polar orthorhombic (Pca21) ZrO2 with Sc on 12.5% of the cation sites and compensating vacancies on 3.12% of the O sites, stress-free, one quasi-random Zr28Sc4O62 cell, single domain, axis 1 the long one and 3 along the polarization as counted from fluorite
functional: r2SCAN+rVV10
remark: not checked against measurements; the polar phase is strongly distorted
piezoelectric constant e31: 1.83 C/m²
piezoelectric constant e32: -1.68 C/m²
piezoelectric constant e15: 0.11 C/m²
piezoelectric constant e24: 0.92 C/m²